Calculated properties

We ran HSE06-D3(BJ)//r2SCAN+rVV10 on MoCl5 adsorbed on a full inhibitor layer of butyltrihydroxysilane (bound by Si(nBu)(OH)3 + H* → SiC4H11O2* + H2O; 2.8 per nm²) on amorphous SiO2 with 4.1 OH per nm² (1.45 nm² cell) (remark: not checked against measurements; one patch of a glass that a learned potential made; the slab has a lower form) and found that its molecular adsorption energy (negative if bound) is -1.14 eV.
When an unsupported 6-cation-layer (010) slab cleaved from ferroelectric o-ZrO2 (Pca21) (polar axis c, with 2 HF taken up on each face per 27 Å² cell) is calculated with PBEsol on r2SCAN+rVV10 geometries (remark: not checked against measurements), the surface energy (mean of both faces, relative to the crystal and free HF at 0 K) is -0.76 J/m², the energy relative to the bulk monoclinic (P21/c) phase and free HF at 0 K is -160.4 meV per cation, the energy of the crystal that it was cut from relative to the bulk monoclinic (P21/c) phase is 52.3 meV per cation and the energy change from the bare film (per HF taken up, negative if favorable) is -2.068 eV.
We ran HSE06 on r2SCAN geometries on a Ga atom (neighbours O at 1.81, 1.82 and 1.92 Å; H at 1.65 Å; nearest metal In at 3.14 Å; 1.65 Å from the defect) at an O vacancy holding one H (charge +1; as H on metal; the missing O was bonded to 2 In and 1 Ga; nearest metals Ga at 1.7 Å, In at 2.0 Å, In at 2.4 Å, Ga at 3.3 Å and Zn at 3.8 Å) in low-density a-InGaZnO4 model with ρ = 4.75 g·cm⁻³ (remark: such values missed their lab check; a learned potential made the glass) and found that its quadrupole coupling C_Q of ⁷¹Ga is 23.0 MHz and its field-gradient asymmetry η is 0.50.
When ZrCl4 adsorbed on Si(100)-(2×1), with one F on each dimer atom (coverage 0.85 per nm², intact) is calculated with r2SCAN+rVV10 (remark: not checked against measurements; at best metastable, as a reacted form is lower in r2SCAN+rVV10), the adsorption energy (negative if bound) is -0.68 eV.
When the gas-phase reaction BiMe2(NEtMe) → BiMe2 + NEtMe is calculated with CCSD(T)//PBE0-D3(BJ) (remark: not checked against measurements), the bond dissociation enthalpy at 298 K is 186.6 kJ/mol.
We ran LAK on r2SCAN geometries on an O atom (bonded to 4 In at 2.12 to 2.27 Å) in amorphous indium gallium zinc oxide with an atomic ratio of In:Ga:Zn = 4:2:3 (defect-free, quenched sample 4) (remark: such values missed their lab check; a learned potential made the glass) and found that its quadrupole coupling C_Q of ¹⁷O is -3.26 MHz.
When HN(CH3)2* → CH3NHCH2* + H* on Co(0001) is calculated with harmonic transition-state theory on rev-vdW-DF2 (remark: this method missed its lab check on barriers), the log10 of the forward rate constant in s⁻¹ (200 °C) is 5.0, the log10 of the forward rate constant in s⁻¹ (300 °C) is 6.3, the log10 of the forward rate constant in s⁻¹ (400 °C) is 7.3, the log10 of the backward rate constant in s⁻¹ (300 °C, per site at unit coverages) is 4.9 and the log10 of the reaction probability per collision from the gas (300 °C) is -1.6.
We ran r2SCAN with semicore states on a Ga atom (bonded to 4 O at 1.83 to 1.89 Å) in amorphous indium gallium zinc oxide with an atomic ratio of In:Ga:Zn = 1:3:2 (defect-free, quenched sample 4) (remark: such values missed their lab check; a learned potential made the glass) and found that its quadrupole coupling C_Q of ⁷¹Ga is 15.7 MHz.
When a vacuum-separated Hf0.5Zr0.5O2 (111) slab containing 8 cation layers and constructed from the monoclinic structure (space group P21/c) (Hf and Zr in alternate planes, with 4 × (O replaced by 2 F) on each face per 49 Å² cell) is calculated with LDA on r2SCAN+rVV10 geometries (remark: not checked against measurements), the surface energy (mean of both faces, relative to the crystal and free HF and H2O at 0 K) is -0.84 J/m², the energy relative to the bulk monoclinic (P21/c) phase and free HF and H2O at 0 K is -160.1 meV per cation, the energy change from the bare film (per O replaced by 2 F, taking up HF and giving off H2O, negative if favorable) is -1.849 eV and the magnitude of the difference between its faces' vacuum levels is 0.03 eV.
We ran PBE0-D3(BJ)/SMD//B3LYP-D4 with 12 explicit outer waters on the dissociation of [Ga(C6H6O7)(H2O)4]⁺ into [Ga(C6H5O7)(H2O)3], H2O and H⁺ in water (ligand, in any protonation state: citrate) (remark: the same calculation in ωB97M-V/SMD missed its lab check; the method's mean absolute error on like measurements is 2.2 log units) and found that its pKa at 25 °C is 1.9.
We ran LAK on r2SCAN geometries on an O atom (bonded to 1 In, 1 Ga and 1 Zn; to 1 In, 1 Ga and 2 Zn without the defect; 1.62 Å from the defect) at interstitial H (charge -1; as a hydroxyl; nearest metals Zn at 2.4 Å, Zn at 2.4 Å, Zn at 2.6 Å, Ga at 2.7 Å and Ga at 2.8 Å) in amorphous indium gallium zinc oxide with an atomic ratio of In:Ga:Zn = 1:3:6 (remark: such values missed their lab check; a learned potential made the glass; metals trap two of the electrons, and in HSE06 such forms are almost never as stable as charge +1; includes a lasting rearrangement of the glass; the sign means little, as η is near 1) and found that its quadrupole coupling C_Q of ¹⁷O is 3.54 MHz.
When the aqueous oxidation of the Si-Si bond of Si(OH)3-SiH3 (a cluster model of silicon) by H2O2 with F⁻ (3 further explicit waters, etchant at 1 mol/L, its parts already together, multistep oxidation) is calculated with DLPNO-CCSD(T)/CBS//B3LYP-D4 plus ωB97M-V/SMD solvation (remark: this method missed its lab check; the change with temperature is unreliable), the log10 of the Eyring rate per bond in s⁻¹ (80 °C, 1 mol/L of preassociated etchant) is 1.0.
We ran harmonic transition-state theory on RPBE//rev-vdW-DF2 on the reaction W((CH3)3CN)2(N(CH3)2)* → W((CH3)3CN)2* + N(CH3)2* on W(110) and found that its log10 of the forward rate constant in s⁻¹ (200 °C) is -1.8, its log10 of the forward rate constant in s⁻¹ (300 °C) is 0.7, its log10 of the forward rate constant in s⁻¹ (400 °C) is 2.5 and its log10 of the backward rate constant in s⁻¹ (300 °C, per site at unit coverages) is -5.1.
When a single Si vacancy in the near-interface region of SiO2 on (110)-oriented Si (2.9 Å into the Si from interface 1, at a site bonded to 4 Si) is calculated with hybrid DFT (HSE06) (remark: one site in one model; shallow levels aren't counted; a nearby site is lower; a lower state of another sort isn't counted), the stable charge with the Fermi level at the VBM of Si is 0.00 e and the stable charge with the Fermi level at the CBM of Si is -2 e.
We ran r2SCAN+rVV10//rev-vdW-DF2 on CH3CCH2* → CH2CCH2* + H* on Cu(111) (remark: not checked against measurements) and found that its reaction energy (each species adsorbed separately) is 0.34 eV.
When a Si dangling bond (backed by two Si and one O) with added Cl near the interface of HfO2/SiO2 on Si(001) (0.6 Å into the Si from interface 1, the upper (001) face of Si against SiO2) is calculated with hybrid DFT (HSE06) (remark: one site in one model; shallow levels aren't counted; a lower structure may be missing), the stable charge across the gap of Si is 0.00 e.